Computed values

| Compound | Symmetry | System | Method | Remark | Result |
|---|---|---|---|---|---|
| In2La3 | Immm | (010) facet, 3.7 Å slab | r2SCAN | - | mean density of states in a window of roughly ±0.2 eV centred on E_F 1.846 states/eV per atom |
| SnNi3 | I4/mmm | - | PBEsol | - | mean density of states in a window of roughly ±0.2 eV centred on E_F 0.641 states/eV per atom; average electron speed at the Fermi level 3.951 10⁵ m/s |
| La2AgF8 | C2/m | (010) surface, 16.9 Å film | HSE06 | - | mean density of states in a window of roughly ±0.2 eV centred on E_F 0.409 states/eV per atom |
| Ru2Y4Mg3 | P2/m | (110) facet, 6.8 Å slab | r2SCAN | - | mean density of states in a window of roughly ±0.2 eV centred on E_F 0.696 states/eV per atom |
| Y4BiTe3 | I4/mmm | - | SOGGA | - | mean density of states in a window of roughly ±0.2 eV centred on E_F 0.525 states/eV per atom |
| PdNbTiHf | P4mm | - | MVS | - | mean density of states in a window of roughly ±0.2 eV centred on E_F 0.857 states/eV per atom; average electron speed at the Fermi level 4.051 10⁵ m/s |
| Sc4AsTe3 | I4/mmm | (100) facet, 8.5 Å slab | LDA | doubtful | mean density of states in a window of roughly ±0.2 eV centred on E_F 0.638 states/eV per atom |
| BaNiRuGe2 | I-4m2 | (100) surface, 6.1 Å film | LDA | - | mean density of states in a window of roughly ±0.2 eV centred on E_F 0.561 states/eV per atom |
| AlFeMnMo | F-43m | - | rMS-RPBEl | - | mean density of states in a window of roughly ±0.2 eV centred on E_F 0.287 states/eV per atom; average electron speed at the Fermi level 2.024 10⁵ m/s |
| α-hafnium diantimonide | - | (010) facet, 3.7 Å slab | r²SCAN+SOC | - | mean density of states in a window of roughly ±0.2 eV centred on E_F 0.707 states/eV per atom |
| In3ZnBa | I4mm | (100) facet, 7.1 Å slab | PBEsol | doubtful | mean density of states in a window of roughly ±0.2 eV centred on E_F 0.697 states/eV per atom |
| AuMg2Ba | Cmcm | (001) facet, 4.2 Å slab | PBEsol | - | mean density of states in a window of roughly ±0.2 eV centred on E_F 0.912 states/eV per atom |